C12H16CdN2S8 (C2/m, no. 12) was studied in DFT-LDA, where its m_e* equals 1.62 mₑ.
Ga2S2Te (I41md, no. 109) (ε_biax = -2% in the (110) plane) was studied in EV93 (remark: doubtful), where its m_e* equals 0.49 mₑ.
Li2MgCl4 (Cmmm, no. 65) was studied in TM, where its m_e* equals 0.40 mₑ.
Within DFT (PBEsol), SrCa2Ga4O9 (R32) is found to have a m_e* of 0.32 mₑ.
Within mTASK, GeCl3 (R-3, no. 148) (remark: doubtful) is found to have a m_e* of 5.62 mₑ.
Mo3S3SeTe2 (Cm, no. 8) was studied in r²SCAN+D3(BJ), where its m_e* equals 0.76 mₑ.
Zn4SSe2Te (Pmm2, no. 25) (P = 2 GPa) was studied in mBJ, where its m_e* equals 0.20 mₑ.
Within r2SCAN meta-GGA, rhombohedral Lu6MoO12 (remark: doubtful) is found to have a m_e* of 4.54 mₑ.
CdMg4Se3Te2 (Cm, no. 8) was studied in r²SCAN+rVV10, where its m_e* equals 0.19 mₑ.
LiBSe2 (I-42d) was studied in HSE06 hybrid DFT, where its m_e* equals 0.39 mₑ.
Within DFT (PBEsol), InGaAl8As4P6 (Pm) (+1.5% biaxial strain in the (001) plane) (remark: doubtful) is found to have a m_e* of 0.33 mₑ.
MgCd6ZnS8 (P-42m, no. 111) (P = 4 GPa) was studied in TM, where its m_e* equals 0.17 mₑ.
Within DFT (PBEsol), Cd5Zn2STe6 (Cm) is found to have a m_e* of 0.06 mₑ.
Within DFT (PBEsol), MgHgGe2P4 (I-4, no. 82) ([001] axis strained uniaxially by -2.4%) is found to have a m_e* of 0.11 mₑ.
Ag2GeS3 (Cc) (-3% biaxial strain in the (001) plane) was studied in DFT-LDA, where its m_e* equals 0.09 mₑ.
Within GLLB-SC, PbHfS3 (R3c, no. 161) ((0001)-plane biaxial strain: -2.4%, cell clamped out of plane) is found to have a m_e* of 0.42 mₑ.
Within r2SCAN meta-GGA, Ba2Au2STeF2 (P4mm, no. 99) is found to have a m_e* of 0.33 mₑ.
Within DFT (PBEsol), Gd2CN2O2 (P-3m1) (+1.5% biaxial strain in the (0001) plane) (remark: doubtful) is found to have a m_e* of 6.46 mₑ.
CSe2 (P42/mnm, no. 136) was studied in TASK (remark: doubtful), where its m_e* equals 1.49 mₑ.
C8H10N2O6 (P1) was studied in rVV10 (remark: doubtful), where its m_e* equals 4.94 mₑ.
Ca5MgTe5S (Cm) (+0.75% biaxial strain in the (100) plane) was studied in HSE06 hybrid DFT (remark: doubtful), where its m_e* equals 0.36 mₑ.
BeAs2 (C2/c) (at 16 GPa) was studied in TM (remark: doubtful), where its m_e* equals 0.36 mₑ.
Mg2SnO4 (Cmc21, no. 36) was studied in DFT (PBEsol), where its m_e* equals 0.29 mₑ.
InGaAl4Se6 (Cm, no. 8) (applied [010]–[001] shear of +1.12%) was studied in rev-vdW-DF2, where its m_e* equals 0.26 mₑ.
C6H12O6Re2S2 (P-1, no. 2) was studied in r²SCAN+rVV10 (remark: doubtful), where its m_e* equals 5.00 mₑ.
Within vdW-DF2, Al4Se4BrClI2 (P1, no. 1) (fixed Al4Te4BrClI2 cell) is found to have a m_e* of 0.60 mₑ.
Within r2SCAN meta-GGA, Zn4As3P5 (P1, no. 1) is found to have a m_e* of 0.51 mₑ.
Within r²SCAN+D3(BJ), C14H18Au2Cl4N2 (C2/m, no. 12) ((001)-plane biaxial strain: +1.5%, cell clamped out of plane) (remark: doubtful) is found to have a m_e* of 1.62 mₑ.
Within r2SCAN meta-GGA, Ca4Sb2S (I4/mmm) is found to have a m_e* of 0.33 mₑ.
As measured, SiO2 (amorphous) has an electron mass of 0.5 m_e (film, tunnelling effective mass, thermally grown thin oxide, Fowler-Nordheim tunnelling). SiO2 (P6322) was studied in TASK, where its m_e* equals 0.59 mₑ.
Within r2SCAN meta-GGA, β-Ga2Se3 (Cc, no. 9) ([001] axis strained uniaxially by +1%) is found to have a m_e* of 0.18 mₑ.
Within r²SCAN+rVV10, AuTlI4 (C2/m, no. 12) is found to have a m_e* of 0.39 mₑ.